VNi$_2$Zn$_3$ [P4/mmm, tetragonal] by HSE06 => electronic density of states near the Fermi level (within about 0.4 eV) 0.395 states/eV per atom
Mg6AuBi2 [P-62m], neutral Mg vacancy (10-fold site), 27-atom cell by LDA => electronic density of states near the Fermi level (within about 0.4 eV) 0.359 states/eV per atom